First-principles data

Crystal	Symmetry	Method	Remark	Result
GaAl2P2As	I-4m2	PET-OMat-S (machine-learned potential)	-	shear modulus (Hill average) 44.81 GPa; Young's modulus (Hill average) 111.9 GPa; elastic constant C11 142.7 GPa; elastic constant C12 26.87 GPa; elastic constant C13 53.49 GPa; elastic constant C33 115.8 GPa
Cu4Hg2Si2Te5S3	P1	PET-MAD-S 1.6+D3(BJ) (machine-learned potential)	-	shear modulus (Hill average) 19.77 GPa; Young's modulus (Hill average) 52.90 GPa; highest zone-centre vibration of the computed cell 476.3 cm⁻¹; energy of mixing from Cu2HgSiS4 and Cu2HgSiTe4 in the Pmn21 structure 33.02 meV/atom; Poisson's ratio (Hill average) 0.338; longitudinal speed of sound in a polycrystal 3.615 km/s
Ag2CuAsO4	P1	PBEsol	-	shear modulus (Hill average) 20.51 GPa; Young's modulus (Hill average) 56.66 GPa; Poisson's ratio (Hill average) 0.381
Ag2PbSnCl6	R3	PBEsol	-	shear modulus (Hill average) 3.88 GPa; Young's modulus (Hill average) 11.16 GPa; elastic constant C11 39.25 GPa; elastic constant C12 33.93 GPa
Pd6Cu6InSn2	C2/m	PET-MAD-S 1.6 (machine-learned potential)	-	shear modulus (Hill average) 29.19 GPa; Young's modulus (Hill average) 81.23 GPa; highest zone-centre vibration of the computed cell 196.5 cm⁻¹; energy of mixing from Pd2Cu2Sn and Pd2Cu2In in the C2/m structure -0.598 meV/atom; Poisson's ratio (Hill average) 0.392; longitudinal speed of sound in a polycrystal 3.990 km/s
LaLu5IrTe2	Amm2	MACE-MPA-0 (machine-learned potential)	-	shear modulus (Hill average) 26.06 GPa; Young's modulus (Hill average) 69.13 GPa; highest zone-centre vibration of the computed cell 126.5 cm⁻¹; Poisson's ratio (Hill average) 0.326; longitudinal speed of sound in a polycrystal 3.159 km/s; transverse speed of sound in a polycrystal 1.604 km/s
HfScMn4Al8	P4/mmm	r2SCAN	doubtful	shear modulus (Hill average) 76.89 GPa; Young's modulus (Hill average) 183.1 GPa; highest zone-centre vibration of the computed cell 392.1 cm⁻¹; orbital moment of the most magnetic element 0.029 μB; energy of mixing from ScMn2Al4 and HfMn2Al4 in the I4/mmm structure 6.985 meV/atom; Poisson's ratio (Hill average) 0.191
Ba3Ca3AsP5	R3	HSE06	-	shear modulus (Hill average) 27.87 GPa; Young's modulus (Hill average) 69.46 GPa; energy of mixing from BaCaAs2 and BaCaP2 in the P-6m2 structure 3.770 meV/atom; Poisson's ratio (Hill average) 0.246; longitudinal speed of sound in a polycrystal 4.801 km/s; transverse speed of sound in a polycrystal 2.787 km/s
RuO2	P4_2/mnm	MACE-MPA-0 (machine-learned potential)	-	shear modulus (Hill average) 71.20 GPa; Young's modulus (Hill average) 193.4 GPa; elastic constant C11 261.1 GPa; elastic constant C12 187.8 GPa; elastic constant C13 203.7 GPa; elastic constant C33 368.8 GPa
V6CrMo4In	Imm2	SevenNet-l3i5 (machine-learned potential)	-	shear modulus (Hill average) 44.83 GPa; Young's modulus (Hill average) 126.2 GPa; highest zone-centre vibration of the computed cell 285.1 cm⁻¹; energy of mixing from V6Cr5In and V6Mo5In in the Immm structure -15.08 meV/atom; Poisson's ratio (Hill average) 0.407; longitudinal speed of sound in a polycrystal 5.958 km/s
Ga4Al5InP4Sb6	Cm	PET-OMat-S (machine-learned potential)	-	shear modulus (Hill average) 29.54 GPa; Young's modulus (Hill average) 74.88 GPa; highest zone-centre vibration of the computed cell 354.8 cm⁻¹; energy of mixing from Ga2Al3P2Sb3 and Ga2In3P2Sb3 in the R3m structure 7.662 meV/atom; Poisson's ratio (Hill average) 0.267; Vickers hardness (empirical estimate) 4.461 GPa
Pb4SSe3	P2_1/m	PET-OMAD-S (machine-learned potential)	-	shear modulus (Hill average) 22.68 GPa; Young's modulus (Hill average) 58.88 GPa; Poisson's ratio (Hill average) 0.298; longitudinal speed of sound in a polycrystal 3.099 km/s; transverse speed of sound in a polycrystal 1.662 km/s; elastic Debye temperature 182.5 K
SrTlO2Br	P2_1/m	MACE-MPA-0 (machine-learned potential)	-	shear modulus (Hill average) 10.13 GPa; Young's modulus (Hill average) 27.47 GPa; Poisson's ratio (Hill average) 0.355; longitudinal speed of sound in a polycrystal 2.933 km/s; transverse speed of sound in a polycrystal 1.389 km/s; elastic Debye temperature 158.0 K
AcLaTl2Te4	P2/m	SevenNet-l3i5 (machine-learned potential)	-	shear modulus (Hill average) 10.09 GPa; Young's modulus (Hill average) 26.81 GPa; highest zone-centre vibration of the computed cell 110.7 cm⁻¹; Poisson's ratio (Hill average) 0.329; longitudinal speed of sound in a polycrystal 2.441 km/s; transverse speed of sound in a polycrystal 1.232 km/s
SrCuBi	R3m	PET-OMat-S (machine-learned potential)	-	shear modulus (Hill average) 19.60 GPa; Young's modulus (Hill average) 49.61 GPa; elastic constant C11 82.81 GPa; elastic constant C12 23.11 GPa; elastic constant C13 21.26 GPa; elastic constant C33 40.05 GPa
In4GaNAs4	I-4	PET-OMat-S (machine-learned potential)	-	shear modulus (Hill average) 30.62 GPa; Young's modulus (Hill average) 78.27 GPa; elastic constant C11 93.30 GPa; elastic constant C12 37.37 GPa; elastic constant C13 45.30 GPa; elastic constant C33 86.90 GPa
BeZnS2	Pmc21	PET-OMAD-S (machine-learned potential)	-	shear modulus (Hill average) 44.93 GPa; Young's modulus (Hill average) 114.3 GPa; Poisson's ratio (Hill average) 0.272; longitudinal speed of sound in a polycrystal 6.432 km/s; transverse speed of sound in a polycrystal 3.597 km/s; elastic Debye temperature 467.7 K
Ca2MnO3	Immm	r2SCAN	-	shear modulus (Hill average) 71.22 GPa; Young's modulus (Hill average) 180.5 GPa; largest spin moment on one atom 4.433 μB; Poisson's ratio (Hill average) 0.267; longitudinal speed of sound in a polycrystal 7.511 km/s; transverse speed of sound in a polycrystal 4.232 km/s
CaRuNiGa2	I-4m2	MACE-MPA-0 (machine-learned potential)	-	shear modulus (Hill average) 27.46 GPa; Young's modulus (Hill average) 72.93 GPa; elastic constant C11 102.2 GPa; elastic constant C12 43.05 GPa; elastic constant C13 62.29 GPa; elastic constant C33 98.45 GPa
YTiF6	Fm-3m	SevenNet-0 (machine-learned potential)	-	shear modulus (Hill average) 28.00 GPa; Young's modulus (Hill average) 75.10 GPa; elastic constant C11 195.1 GPa; elastic constant C12 20.66 GPa; elastic constant C44 9.82 GPa; Poisson's ratio (Hill average) 0.341
K3Ag2AuAs2	C2/m	PET-OMat-S (machine-learned potential)	-	shear modulus (Hill average) 8.75 GPa; Young's modulus (Hill average) 23.13 GPa; highest zone-centre vibration of the computed cell 222.3 cm⁻¹; energy of mixing from K3Au3As2 and K3Ag3As2 in the R-3m structure -6.803 meV/atom; Poisson's ratio (Hill average) 0.322; longitudinal speed of sound in a polycrystal 2.613 km/s
MgLaZnIn2	I-4m2	PET-OMat-S (machine-learned potential)	-	shear modulus (Hill average) 26.32 GPa; Young's modulus (Hill average) 67.41 GPa; elastic constant C11 76.25 GPa; elastic constant C12 37.40 GPa; elastic constant C13 36.93 GPa; elastic constant C33 86.88 GPa
MgTiIrPt	I-4m2	SevenNet-l3i5 (machine-learned potential)	-	shear modulus (Hill average) 43.72 GPa; Young's modulus (Hill average) 121.8 GPa; elastic constant C11 234.2 GPa; elastic constant C12 142.1 GPa; elastic constant C13 181.3 GPa; elastic constant C33 243.1 GPa
HfTa3C2As2	P3m1	PET-OMat-S (machine-learned potential)	-	shear modulus (Hill average) 130.5 GPa; Young's modulus (Hill average) 322.1 GPa; elastic constant C11 333.6 GPa; elastic constant C12 105.4 GPa; elastic constant C13 141.2 GPa; elastic constant C33 386.4 GPa
Na3SeH	Pm-3m	r2SCAN	-	shear modulus (Hill average) 23.79 GPa; Young's modulus (Hill average) 56.36 GPa; elastic constant C11 64.08 GPa; elastic constant C12 12.65 GPa; elastic constant C44 22.58 GPa; Poisson's ratio (Hill average) 0.185
WAlN2	P3m1	PET-OMAD-S (machine-learned potential)	-	shear modulus (Hill average) 77.51 GPa; Young's modulus (Hill average) 210.3 GPa; elastic constant C11 324.1 GPa; elastic constant C12 184.1 GPa; elastic constant C13 180.5 GPa; elastic constant C33 499.6 GPa
Ni5Pt3Sn8	C2/m	PET-OMat-S (machine-learned potential)	-	shear modulus (Hill average) 36.75 GPa; Young's modulus (Hill average) 99.75 GPa; highest zone-centre vibration of the computed cell 240.7 cm⁻¹; energy of mixing from PtSn and NiSn in the P63/mmc structure 0.272 meV/atom; Poisson's ratio (Hill average) 0.357; longitudinal speed of sound in a polycrystal 4.052 km/s
SrCaScAg4Ge3	I2_12_12_1	PET-MAD-S 1.6 (machine-learned potential)	-	shear modulus (Hill average) 25.12 GPa; Young's modulus (Hill average) 66.73 GPa; highest zone-centre vibration of the computed cell 215.9 cm⁻¹; energy of mixing from Ca2ScAg4Ge3 and Sr2ScAg4Ge3 in the P-4m2 structure 3.339 meV/atom; Poisson's ratio (Hill average) 0.328; longitudinal speed of sound in a polycrystal 3.959 km/s
In3As2Sb	Cmc2_1	PBEsol	-	shear modulus (Hill average) 23.39 GPa; Young's modulus (Hill average) 60.78 GPa; Poisson's ratio (Hill average) 0.299; Vickers hardness (empirical estimate) 3.532 GPa; longitudinal speed of sound in a polycrystal 3.803 km/s; transverse speed of sound in a polycrystal 2.036 km/s
Fe4Pt4Pd2Mn5Ni	P2/m	PET-OMat-S (machine-learned potential)	not the ground state	shear modulus (Hill average) 73.45 GPa; Young's modulus (Hill average) 188.4 GPa; highest zone-centre vibration of the computed cell 264.7 cm⁻¹; energy of mixing from Fe2Pt2PdNi3 and Fe2Pt2PdMn3 in the C2/m structure -31.61 meV/atom; Poisson's ratio (Hill average) 0.282; longitudinal speed of sound in a polycrystal 4.536 km/s
ZrNi2Sn	P6_3/mmc	MACE-MPA-0 (machine-learned potential)	-	shear modulus (Hill average) 77.06 GPa; Young's modulus (Hill average) 199.5 GPa; elastic constant C11 278.2 GPa; elastic constant C12 135.6 GPa; elastic constant C13 87.77 GPa; elastic constant C33 281.7 GPa
La2YAg6Al6	Fmmm	PET-OMat-S (machine-learned potential)	-	shear modulus (Hill average) 20.73 GPa; Young's modulus (Hill average) 57.02 GPa; highest zone-centre vibration of the computed cell 263.2 cm⁻¹; energy of mixing from YAg2Al2 and LaAg2Al2 in the I4/mmm structure 2.028 meV/atom; Poisson's ratio (Hill average) 0.375; longitudinal speed of sound in a polycrystal 4.119 km/s